Crystal; System; Functional; Remark; Result
amorphous indium zinc oxide with an atomic In:Zn ratio of 1:3; "In atom (bonded to 6 O; 2.17 Å from the defect) at an O vacancy (charge 0; the missing O was bonded to 1 In and 3 Zn; nearest metals Zn at 1.8 Å, Zn at 1.8 Å, Zn at 1.8 Å, In at 2.2 Å and Zn at 3.1 Å)"; HSE06 on r²SCAN geometries; "such values missed their lab check, which had only other elements; a learned potential made the glass; includes a lasting rearrangement of the glass"; ¹¹⁵In C_Q -148 MHz
F⁻ + NbF₄⁺ ion-pair channel of gas-phase NbF₅ under electron impact; -; PBE0-D3(BJ)//ωB97X-D3(BJ); not checked against measurements; reaction threshold energy from thermochemistry at 0 K 10.15 eV
gaseous WCl5⁻; triplet, anion of: tungsten pentachloride; ωB97X-D3(BJ); -; "ZPVE 0.165 eV; harmonic wavenumber of the lowest-frequency vibration 77 cm⁻¹; highest vibrational frequency in the harmonic approximation 393 cm⁻¹"
adlayer of atomic O on Si-terminated IrSi(011) (axes b < a < c); cell cross-section 1.57 nm^2; RPBE//rev-vdW-DF2; "not checked against measurements; the surface itself rearranges; at best metastable in rev-vdW-DF2; may be far too high, as forms that rebuild the surface were set aside"; "average formation energy per adsorbed species at 12.7 per square nanometre, relative to O₂ in the gas phase -1.94 eV; average formation energy per adsorbed species at 13.3 per square nanometre, relative to O₂ in the gas phase -1.92 eV; average formation energy per adsorbed species at 15.3 per square nanometre, relative to O₂ in the gas phase -1.47 eV"